LuNbO4 in P2/c, hole transport by HSE06 with spin–orbit coupling -> Seebeck coefficient at 900 K and a carrier concentration of 1e+18 cm⁻³ 800 μV K⁻¹, Seebeck coefficient at 900 K and a carrier concentration of 1e+19 cm⁻³ 602 μV K⁻¹, Seebeck coefficient at 900 K and a carrier concentration of 1e+20 cm⁻³ 406 μV K⁻¹, Seebeck coefficient at 900 K and a carrier concentration of 1e+21 cm⁻³ 229 μV K⁻¹
LaY2In3Te6 in C2/m, conduction electrons by r2SCAN with spin–orbit coupling (remark: The undoped crystal's own electrons and holes change the coefficient by 10 μV/K or more up to 10¹⁸ per cm³ at 300 K, up to 10²⁰ at 600 K and up to 10²⁰ at 900 K, and the second set's often at heavier doping and lower temperature too. Those values, of which some even have their sign reversed, hang on the gap, and on giving electrons and holes the same relaxation time. r2SCAN usually makes a gap too narrow. HSE06 gives these bands a gap of 0.28 eV) -> Seebeck coefficient at 900 K and a carrier concentration of 1e+19 cm⁻³ 5 μV K⁻¹
MgO in P63/mmc, hole transport by HSE06 with spin–orbit coupling -> Seebeck coefficient at 900 K and a carrier concentration of 1e+18 cm⁻³ 832 μV K⁻¹, Seebeck coefficient at 900 K and a carrier concentration of 1e+19 cm⁻³ 633 μV K⁻¹, Seebeck coefficient at 900 K and a carrier concentration of 1e+20 cm⁻³ 436 μV K⁻¹, Seebeck coefficient at 900 K and a carrier concentration of 1e+21 cm⁻³ 245 μV K⁻¹
Ir2ZnB2 in I4/mmm, hole transport by HSE06 with spin–orbit coupling -> Seebeck coefficient at 900 K and a carrier concentration of 1e+18 cm⁻³ 19 μV K⁻¹, Seebeck coefficient at 900 K and a carrier concentration of 1e+19 cm⁻³ 20 μV K⁻¹, Seebeck coefficient at 900 K and a carrier concentration of 1e+20 cm⁻³ 23 μV K⁻¹, Seebeck coefficient at 900 K and a carrier concentration of 1e+21 cm⁻³ 37 μV K⁻¹
ZrSnO4 in I-4m2, hole transport by HSE06 with spin–orbit coupling -> Seebeck coefficient at 900 K and a carrier concentration of 1e+18 cm⁻³ 912 μV K⁻¹, Seebeck coefficient at 900 K and a carrier concentration of 1e+19 cm⁻³ 714 μV K⁻¹, Seebeck coefficient at 900 K and a carrier concentration of 1e+20 cm⁻³ 516 μV K⁻¹, Seebeck coefficient at 900 K and a carrier concentration of 1e+21 cm⁻³ 321 μV K⁻¹
SrSnP in P4/nmm, conduction electrons by r2SCAN with spin–orbit coupling (remark: The undoped crystal's own electrons and holes change the coefficient by 10 μV/K or more up to 10²¹ per cm³ at 300 K, up to 10²¹ at 600 K and up to 10²¹ at 900 K, and the second set's often at heavier doping and lower temperature too. Those values hang on the overlap, and on giving electrons and holes the same relaxation time. r2SCAN can close a real gap. HSE06 gives these bands no gap) -> Seebeck coefficient at 900 K and a carrier concentration of 1e+18 cm⁻³ -9 μV K⁻¹, Seebeck coefficient at 900 K and a carrier concentration of 1e+19 cm⁻³ -9 μV K⁻¹, Seebeck coefficient at 900 K and a carrier concentration of 1e+20 cm⁻³ -9 μV K⁻¹, Seebeck coefficient at 900 K and a carrier concentration of 1e+21 cm⁻³ -6 μV K⁻¹
SrLuCuS3 in Cmcm, hole transport by HSE06 with spin–orbit coupling -> Seebeck coefficient at 900 K and a carrier concentration of 1e+18 cm⁻³ 710 μV K⁻¹, Seebeck coefficient at 900 K and a carrier concentration of 1e+19 cm⁻³ 512 μV K⁻¹, Seebeck coefficient at 900 K and a carrier concentration of 1e+20 cm⁻³ 317 μV K⁻¹, Seebeck coefficient at 900 K and a carrier concentration of 1e+21 cm⁻³ 144 μV K⁻¹
ZnS in P3m1, electrons by r2SCAN with spin–orbit coupling -> Seebeck coefficient at 900 K and a carrier concentration of 1e+18 cm⁻³ -430 μV K⁻¹, Seebeck coefficient at 900 K and a carrier concentration of 1e+19 cm⁻³ -237 μV K⁻¹, Seebeck coefficient at 900 K and a carrier concentration of 1e+20 cm⁻³ -88 μV K⁻¹
LuBiO4 in C2/c, holes by HSE06 with spin–orbit coupling -> Seebeck coefficient at 900 K and a carrier concentration of 1e+18 cm⁻³ 844 μV K⁻¹, Seebeck coefficient at 900 K and a carrier concentration of 1e+19 cm⁻³ 645 μV K⁻¹, Seebeck coefficient at 900 K and a carrier concentration of 1e+20 cm⁻³ 448 μV K⁻¹, Seebeck coefficient at 900 K and a carrier concentration of 1e+21 cm⁻³ 258 μV K⁻¹
ordered ZnSe0.2S0.8 in P3m1, conduction electrons by r2SCAN with spin–orbit coupling -> Seebeck coefficient at 900 K and a carrier concentration of 1e+18 cm⁻³ -422 μV K⁻¹, Seebeck coefficient at 900 K and a carrier concentration of 1e+19 cm⁻³ -230 μV K⁻¹, Seebeck coefficient at 900 K and a carrier concentration of 1e+20 cm⁻³ -87 μV K⁻¹
TaNiB2 in Pnma, hole transport by r2SCAN with spin–orbit coupling (remark: The undoped crystal's own electrons and holes change the coefficient by 10 μV/K or more up to 10²¹ per cm³ at 300 K, up to 10²¹ at 600 K and up to 10²¹ at 900 K, and the second set's often at heavier doping and lower temperature too. Those values hang on the overlap, and on giving electrons and holes the same relaxation time. r2SCAN can close a real gap. HSE06 gives these bands no gap) -> Seebeck coefficient at 900 K and a carrier concentration of 1e+18 cm⁻³ 2 μV K⁻¹, Seebeck coefficient at 900 K and a carrier concentration of 1e+19 cm⁻³ 2 μV K⁻¹, Seebeck coefficient at 900 K and a carrier concentration of 1e+20 cm⁻³ 2 μV K⁻¹, Seebeck coefficient at 900 K and a carrier concentration of 1e+21 cm⁻³ 5 μV K⁻¹
Ca2Bi2Se5 in P-3m1, hole transport by r2SCAN with spin–orbit coupling (remark: The undoped crystal's own electrons and holes change the coefficient by 10 μV/K or more up to 10¹⁸ per cm³ at 600 K and up to 10¹⁹ at 900 K, and the second set's often at heavier doping and lower temperature too. Those values, of which some even have their sign reversed, hang on the gap, and on giving electrons and holes the same relaxation time. r2SCAN usually makes a gap too narrow. HSE06 gives these bands a gap of 0.72 eV) -> Seebeck coefficient at 900 K and a carrier concentration of 1e+18 cm⁻³ -11 μV K⁻¹
NaNbS2 in P63/mmc, conduction electrons by r2SCAN with spin–orbit coupling (remark: The undoped crystal's own electrons and holes change the coefficient by 10 μV/K or more up to 10¹⁹ per cm³ at 900 K, and the second set's often at heavier doping and lower temperature too. Those values hang on the gap, and on giving electrons and holes the same relaxation time. r2SCAN usually makes a gap too narrow. HSE06 gives these bands a gap of 1.12 eV) -> Seebeck coefficient at 900 K and a carrier concentration of 1e+18 cm⁻³ -281 μV K⁻¹
Cs3PtH5 in P4/mbm, hole transport by HSE06 with spin–orbit coupling -> Seebeck coefficient at 900 K and a carrier concentration of 1e+21 cm⁻³ 84 μV K⁻¹
CoSbS in Pbca, hole transport by r2SCAN with spin–orbit coupling (remark: The undoped crystal's own electrons and holes change the coefficient by 10 μV/K or more up to 10¹⁹ per cm³ at 600 K and up to 10²⁰ at 900 K, and the second set's often at heavier doping and lower temperature too. Those values, of which some even have their sign reversed, hang on the gap, and on giving electrons and holes the same relaxation time. r2SCAN usually makes a gap too narrow) -> Seebeck coefficient at 900 K and a carrier concentration of 1e+18 cm⁻³ -40 μV K⁻¹
petedunnite (CaZnSi2O6) in C2/c, hole transport by HSE06 with spin–orbit coupling -> Seebeck coefficient at 900 K and a carrier concentration of 1e+18 cm⁻³ 801 μV K⁻¹, Seebeck coefficient at 900 K and a carrier concentration of 1e+19 cm⁻³ 602 μV K⁻¹, Seebeck coefficient at 900 K and a carrier concentration of 1e+20 cm⁻³ 405 μV K⁻¹, Seebeck coefficient at 900 K and a carrier concentration of 1e+21 cm⁻³ 211 μV K⁻¹
tetragonal PdO in P42/mmc, hole transport by HSE06 with spin–orbit coupling -> Seebeck coefficient at 900 K and a carrier concentration of 1e+18 cm⁻³ 345 μV K⁻¹, Seebeck coefficient at 900 K and a carrier concentration of 1e+19 cm⁻³ 496 μV K⁻¹, Seebeck coefficient at 900 K and a carrier concentration of 1e+20 cm⁻³ 317 μV K⁻¹, Seebeck coefficient at 900 K and a carrier concentration of 1e+21 cm⁻³ 160 μV K⁻¹
beta-Na2S2 in P63/mmc, electrons by r2SCAN with spin–orbit coupling -> Seebeck coefficient at 900 K and a carrier concentration of 1e+21 cm⁻³ -77 μV K⁻¹
Bi2MgSe4 in R-3m, hole transport by HSE06 with spin–orbit coupling -> Seebeck coefficient at 900 K and a carrier concentration of 1e+21 cm⁻³ 122 μV K⁻¹
Ba3TiSn2O9 in P-3m1, holes by HSE06 with spin–orbit coupling -> Seebeck coefficient at 900 K and a carrier concentration of 1e+18 cm⁻³ 841 μV K⁻¹, Seebeck coefficient at 900 K and a carrier concentration of 1e+19 cm⁻³ 643 μV K⁻¹, Seebeck coefficient at 900 K and a carrier concentration of 1e+20 cm⁻³ 445 μV K⁻¹, Seebeck coefficient at 900 K and a carrier concentration of 1e+21 cm⁻³ 248 μV K⁻¹
half-Heusler VRuSb, conduction electrons by HSE06 with spin–orbit coupling -> Seebeck coefficient at 900 K and a carrier concentration of 1e+18 cm⁻³ -295 μV K⁻¹, Seebeck coefficient at 900 K and a carrier concentration of 1e+19 cm⁻³ -582 μV K⁻¹, Seebeck coefficient at 900 K and a carrier concentration of 1e+20 cm⁻³ -399 μV K⁻¹, Seebeck coefficient at 900 K and a carrier concentration of 1e+21 cm⁻³ -212 μV K⁻¹
half-Heusler TiRhSb, hole transport by HSE06 with spin–orbit coupling -> Seebeck coefficient at 900 K and a carrier concentration of 1e+18 cm⁻³ 756 μV K⁻¹, Seebeck coefficient at 900 K and a carrier concentration of 1e+19 cm⁻³ 565 μV K⁻¹, Seebeck coefficient at 900 K and a carrier concentration of 1e+20 cm⁻³ 368 μV K⁻¹, Seebeck coefficient at 900 K and a carrier concentration of 1e+21 cm⁻³ 188 μV K⁻¹
γ-In2Se3 in P61, electrons by HSE06 with spin–orbit coupling -> Seebeck coefficient at 900 K and a carrier concentration of 1e+18 cm⁻³ -405 μV K⁻¹, Seebeck coefficient at 900 K and a carrier concentration of 1e+19 cm⁻³ -216 μV K⁻¹, Seebeck coefficient at 900 K and a carrier concentration of 1e+20 cm⁻³ -83 μV K⁻¹
K4CdBr6 in R-3c, conduction electrons by r2SCAN with spin–orbit coupling -> Seebeck coefficient at 900 K and a carrier concentration of 1e+21 cm⁻³ -21 μV K⁻¹
Ca6GeO8 in Fm-3m, hole transport by HSE06 with spin–orbit coupling -> Seebeck coefficient at 900 K and a carrier concentration of 1e+18 cm⁻³ 858 μV K⁻¹, Seebeck coefficient at 900 K and a carrier concentration of 1e+19 cm⁻³ 659 μV K⁻¹, Seebeck coefficient at 900 K and a carrier concentration of 1e+20 cm⁻³ 461 μV K⁻¹, Seebeck coefficient at 900 K and a carrier concentration of 1e+21 cm⁻³ 262 μV K⁻¹
BaSrSn in Pnma, holes by r2SCAN with spin–orbit coupling (remark: The undoped crystal's own electrons and holes change the coefficient by 10 μV/K or more up to 10¹⁹ per cm³ at 600 K and up to 10²⁰ at 900 K, and the second set's often at heavier doping and lower temperature too. Those values, of which some even have their sign reversed, hang on the gap, and on giving electrons and holes the same relaxation time. r2SCAN usually makes a gap too narrow. HSE06 gives these bands a gap of 0.33 eV) -> Seebeck coefficient at 900 K and a carrier concentration of 1e+19 cm⁻³ 14 μV K⁻¹
BaZnP2O7 in P-1, hole transport by HSE06 with spin–orbit coupling (remark: The holes are so heavy that they may hop rather than move in bands, which the calculation assumes) -> Seebeck coefficient at 900 K and a carrier concentration of 1e+18 cm⁻³ 824 μV K⁻¹, Seebeck coefficient at 900 K and a carrier concentration of 1e+19 cm⁻³ 625 μV K⁻¹, Seebeck coefficient at 900 K and a carrier concentration of 1e+20 cm⁻³ 427 μV K⁻¹, Seebeck coefficient at 900 K and a carrier concentration of 1e+21 cm⁻³ 233 μV K⁻¹
ordered ZnSe0.8S0.2 in P3m1, hole transport by HSE06 with spin–orbit coupling -> Seebeck coefficient at 900 K and a carrier concentration of 1e+18 cm⁻³ 611 μV K⁻¹, Seebeck coefficient at 900 K and a carrier concentration of 1e+19 cm⁻³ 415 μV K⁻¹, Seebeck coefficient at 900 K and a carrier concentration of 1e+20 cm⁻³ 239 μV K⁻¹, Seebeck coefficient at 900 K and a carrier concentration of 1e+21 cm⁻³ 111 μV K⁻¹
BaTeF6 in Fdd2, holes by HSE06 with spin–orbit coupling (remark: The holes are so heavy that they may hop rather than move in bands, which the calculation assumes) -> Seebeck coefficient at 900 K and a carrier concentration of 1e+18 cm⁻³ 823 μV K⁻¹, Seebeck coefficient at 900 K and a carrier concentration of 1e+19 cm⁻³ 624 μV K⁻¹, Seebeck coefficient at 900 K and a carrier concentration of 1e+20 cm⁻³ 426 μV K⁻¹, Seebeck coefficient at 900 K and a carrier concentration of 1e+21 cm⁻³ 226 μV K⁻¹
TaPtTe5 in Cmcm, hole transport by r2SCAN with spin–orbit coupling (remark: The undoped crystal's own electrons and holes change the coefficient by 10 μV/K or more up to 10²¹ per cm³ at 300 K, up to 10²¹ at 600 K and up to 10²¹ at 900 K, and the second set's often at heavier doping and lower temperature too. Those values hang on the overlap, and on giving electrons and holes the same relaxation time. r2SCAN can close a real gap) -> Seebeck coefficient at 900 K and a carrier concentration of 1e+18 cm⁻³ 7 μV K⁻¹, Seebeck coefficient at 900 K and a carrier concentration of 1e+19 cm⁻³ 7 μV K⁻¹, Seebeck coefficient at 900 K and a carrier concentration of 1e+20 cm⁻³ 7 μV K⁻¹, Seebeck coefficient at 900 K and a carrier concentration of 1e+21 cm⁻³ 2 μV K⁻¹
CaB12H12 in C2/c, hole transport by HSE06 with spin–orbit coupling (remark: The holes are so heavy that they may hop rather than move in bands, which the calculation assumes) -> Seebeck coefficient at 900 K and a carrier concentration of 1e+18 cm⁻³ 875 μV K⁻¹, Seebeck coefficient at 900 K and a carrier concentration of 1e+19 cm⁻³ 677 μV K⁻¹, Seebeck coefficient at 900 K and a carrier concentration of 1e+20 cm⁻³ 478 μV K⁻¹, Seebeck coefficient at 900 K and a carrier concentration of 1e+21 cm⁻³ 281 μV K⁻¹
Y2WO6 in P212121, electrons by r2SCAN with spin–orbit coupling (remark: The electrons are so heavy that they may hop rather than move in bands, which the calculation assumes) -> Seebeck coefficient at 900 K and a carrier concentration of 1e+18 cm⁻³ -762 μV K⁻¹, Seebeck coefficient at 900 K and a carrier concentration of 1e+19 cm⁻³ -563 μV K⁻¹, Seebeck coefficient at 900 K and a carrier concentration of 1e+20 cm⁻³ -365 μV K⁻¹, Seebeck coefficient at 900 K and a carrier concentration of 1e+21 cm⁻³ -169 μV K⁻¹